* Al-site Mn in the Σ5 (310)/[001] symmetric tilt GB of RuAl with the CsCl structure, 3.55 solute atoms/nm²: LDA + Landauer transport (remark: the same calculation in r2SCAN missed its lab check on pure metals' clean boundaries; what a magnetic solute adds depends strongly on the functional; may not be converged) RA of the spin-up channel alone 4.36 fΩ m², specific resistance, ↓ spin channel only 4.43 fΩ m²
* carbon (C) (space group Fd-3m, #227), Cl_{C} center, charge 0, spin 3/2, about C2v symmetry, nucleus: C with 4 C at 1.54 to 1.56 Å, 2.55 Å from the atom with the most spin, mean of 4 alike: r²SCAN on HSE06 geometries (remark: the ground state is unsure) local spin population from Voronoi analysis 0.017 electrons
* Al-doped rutile TiO2 with 2 Al replacing Ti and 1 O vacancy per 8 formula units, lowest-energy config. found, (110) film, 0% biaxial strain, SG Cm, ideal rutile axes a ≤ b, single-domain, 0 K, const. strain: LDA (remark: the same calculation in r2SCAN+rVV10 missed its lab check; undoped rutile TiO2 comes out much too soft) cross-plane relative permittivity ε_r from the D–E chord between ±1 MV/cm 35.8, out-of-plane ΔP at 1 MV/cm (stiffer polarity) 2.77 μC/cm², out-of-plane W_st at 1 MV/cm (stiffer field polarity) 1.35 J/cm³
* gas-phase ion-pair formation e⁻ + GeMeBr3 → GeMeBr2⁺ + Br⁻ + e⁻: B2GP-PLYP-D3(BJ)//ωB97X-D3(BJ) (remark: not checked against measurements) E_th (thermochemical, 0 K) 7.56 eV
* bare Pt(111), one impact of a neutral 6.8 eV Xe atom, incident at 30° from the normal, on a line that passes 0.68 Å from Pt at the top and 1.95 Å from Pt at the top, slab at 0 K: r²SCAN molecular dynamics (remark: one trajectory, not a mean) kinetic energy of all atoms neither sputtered nor reflected at the end of the run (384 fs) 1.84 eV, end-of-run PE gain (after 384 fs) 1.43 eV, dissipated energy E_diss from damping that mimics the surrounding solid (end of run, 384 fs) 1.37 eV
* amorphous oxide with a metal composition of In:Ga:Zn = 1:2:1, Zn atom (bonded to 4 O; 3.58 Å from the defect) at interstitial H (charge -1; as a hydroxyl; nearest metals Ga at 2.5 Å, Ga at 2.6 Å, Ga at 2.6 Å, In at 2.7 Å and Ga at 3.4 Å): HSE06 on r²SCAN geometries (remark: such values missed their lab check; a learned potential made the glass; metals trap two of the electrons, and in HSE06 such forms are almost never as stable as charge +1; includes a lasting rearrangement of the glass) electric quadrupole interaction constant C_Q(⁶⁷Zn) 18.3 MHz
* rhodium aluminide (RhAl) (space group Pm-3m, #221), substrate-free layer, 0.21 nm thick, parallel to the (110) plane, 1 atom thick, at 300 K, current in the [1-10] direction: RPBE on rescaled r²SCAN geometries (remark: not checked against measurements) G_ball/W 3.21 G₀/nm, specific ballistic conductance G_b/A 1.16 ×10¹⁵ S/m², ballistic G/A as a fraction of the bulk value 2.78, relative conductivity σ/σ_bulk (constant-τ approximation, same τ for both) 2.52, G↑/(G↑ + G↓) in the ballistic limit (↑ = majority spin) 49 %
* single gas-phase pair of neutral Ne and Te atoms, collision: head-on, energy: CM frame, electronic state: lowest found: scalar-relativistic ωB97M-V (remark: not checked against measurements) minimum approach distance at an energy of 1 eV 2.263 Å, minimum approach distance at an energy of 3 eV 1.849 Å, minimum approach distance at an energy of 10 eV 1.496 Å, minimum approach distance at an energy of 30 eV 1.235 Å, minimum approach distance at an energy of 100 eV 0.976 Å, minimum approach distance at an energy of 300 eV 0.739 Å
* gas-phase ligand-exchange reaction TiBr4 + SiH2Cl2 → TiBr3Cl + SiH2BrCl: transition-state theory with Eckart tunneling on PW6B95-D3(BJ)//ωB97X-D3(BJ) (remark: not checked against measurements) log₁₀ of the second-order rate constant (cm³ molecule⁻¹ s⁻¹) in the infinite-pressure limit at 100 °C -28.1, log₁₀ of the second-order rate constant (cm³ molecule⁻¹ s⁻¹) in the infinite-pressure limit at 200 °C -25.2, log₁₀ of the second-order rate constant (cm³ molecule⁻¹ s⁻¹) in the infinite-pressure limit at 300 °C -23.3, log₁₀ of the second-order rate constant (cm³ molecule⁻¹ s⁻¹) in the infinite-pressure limit at 400 °C -21.9
* amorphous SiO2 with 4.1 F/nm², ligand transfer F* + Al(CH3)3 → CH3* + AlF(CH3)2, which hands CH3 to a top Si atom (originally bonded to 3 O and 1 F), in-plane supercell area: 1.45 nm2: HSE06-D3(BJ)//r²SCAN+rVV10 (remark: r2SCAN+rVV10 missed its lab check on barriers; one patch of a glass that a learned potential made) E_a from the adsorbed state 0.92 eV, saddle-point energy relative to the separated reactants 0.25 eV, E_TS − E_products(ads) 1.66 eV, overall energy barrier, desorption included (largest energy rise from any state to any later state) 0.92 eV
* beta-Ga2O3 (space group C2/m), S on O's site next to interstitial H, charge +1, on the O site with 3 Ga at 1.84 to 1.94 Å, atom: O with 1 H at 0.98 Å and 3 Ga at 1.96 to 2.17 Å, 1.0 Å from the defect: HSE06 ΔSCF on r²SCAN geometries (remark: such values missed their lab check) ΔE_B(O 1s) relative to the same site in the perfect lattice 2.45 eV, O 1s core-level binding energy shift relative to the average over O sites in the perfect crystal 2.22 eV
* clean TiN (100) facet, tetrakis(dimethylamido)zirconium adsorbed, 1.16 nm² periodic slab model: r²SCAN+rVV10 (remark: not checked against measurements) adsorption energy for molecular (undissociated) adsorption, negative if favorable -3.19 eV
* first transition state in the aqueous cleavage of the Si-O bond of Si(CH3)(OH)2-OSiH3 (a cluster model of a low-k organosilicate) by water (helped by H3PO4), 3 further explicit waters, etchant at 1 mol/L, associative path; at this point: Si-O forms: ωB97M-V/SMD//B3LYP-D4 Si-O Wiberg bond order (bond to the leaving group) 0.60, charge of the central Si in Knizia's intrinsic atomic orbital scheme 1.77 e, q_IAO(leaving O) -1.00 e, Wiberg bond index of the forming Si–O bond 0.22
* zinc blende AlN with La on 16.7% of the cation sites, stress-free, one quasi-random Al40La8N48 cell: LDA (remark: not checked against measurements) unit-cell edge length a 4.524 Å
* product complex for HN(CH3)2 + Si(O)(OSiH3)3 → CH3NHCH2 + Si(OH)(OSiH3)3 in the gas phase, doublet; second reactant: a molecular model of a non-bridging oxygen, which is an Si-O radical; surface modeled: silica: PBE0-D3(BJ)//ωB97X-D3(BJ) (remark: not checked against measurements) ΔH_298 with respect to the isolated reactants -163.4 kJ/mol
* Si(001)-(2×1) surface terminated with hydrogen except at the reaction site, band of the rock of SiH2 bonded to two Si (one mode per cell) at the reacting site before the step Cl* + H* → HCl(g) (with both atoms from the first of two neighbouring top atoms that aren't dimerised (SiH-Cl and SiH-H); each site atom also has an outer H), slab model with a cell area of 2.4 nm²: PBEsol (remark: not checked against measurements; less sure, as it couples to atoms that were held; rough, from few k-points) absolute IR intensity A per cell (E ∥ surface, both directions summed) 15 km/mol